crystal, symmetry, case, method, remark, surface energy [J m⁻²]
Si3Te2S, #164, (01-13) slab, r²SCAN+rVV10, perhaps lowered by a distortion, 0.23
HfFeAl, #38, (0 1 1) slab, r²SCAN, -, 2.21
Ti3AlC, Pm-3m, (310) surface, r²SCAN, -, 2.51
Hf2NbAl, #63, (0 0 1) slab, r²SCAN, -, 2.07
Sc4In2O9, #165, (0001) slab, r²SCAN, -, 1.54
ordered AuBr0.5Cl1.5, #2, (0 1 1) slab, r²SCAN+rVV10, -, 0.14
LuNiC2, #8, "(0 1 0) slab, without spin polarization", r²SCAN, -, 1.99
RbAlP, #164, (10-11) slab, r²SCAN, -, 0.15
Sc2Ti2O7, #12, (0 2 1) slab, r²SCAN, -, 1.12
LiMgN, F-43m, (111) surface, r²SCAN, may be polar, 1.24
NbSi, #62, (2 1 1) slab, r²SCAN, -, 1.59
SiTe, #160, (01-12) slab, r²SCAN+rVV10, -, 0.40
chalcopyrite CdGeAs2, I-42d, (101) surface, r²SCAN+rVV10, -, 0.81
Zn2Ge2AsP3, #5, (3 0 -1) slab, r²SCAN, -, 0.87
Ge5Si11, P1, (01-1) surface, r²SCAN, -, 1.35
MgGa, #88, (2 1 0) slab, PBEsol, -, 0.74